Computed values

rev-vdW-DF2//r2SCAN+rVV10 gives the reaction Hf(NMe3)2* + 4 Cl* → Hf vacancy + HfCl4(NMe3)2(g) at a top Hf atom (originally bonded to 4 O and 3 Cl) on Cl-terminated m-HfO₂(1̄11) (9.2 Cl nm⁻²) (1.31 nm² cell) (remark: not checked against measurements; a state may be metastable; includes the strain of a crowded layer; may include a rearrangement of the surface) an E_des of the etch product of 1.37 eV.

ωB97M-V//r2SCAN+rVV10 gives the reaction Al(hfac)2* + F* → Al vacancy + AlF(hfac)2(g) at a top Al atom (originally bonded to 5 F) on α-AlF3(01-12) at its fivefold site (1.92 nm² cell) (remark: not checked against measurements; a state may be metastable) an E_des of the etch product of 4.75 eV.

HSE06-D3(BJ)//r2SCAN+rVV10 gives the reaction Al(CO)2* + 3 F* → Al vacancy + AlF3(CO)2(g) at a top Al atom (originally bonded to 3 F and 3 O) on F-terminated α-Al₂O₃(0001) (10.2 F/nm²) (in a rebuilt form of the surface, 1.37 nm² cell) (remark: not checked against measurements; a state may be metastable; the starting site has a lower form; the surface has many rebuilt forms, and lower ones may exist) an E_des of the etch product of 4.30 eV.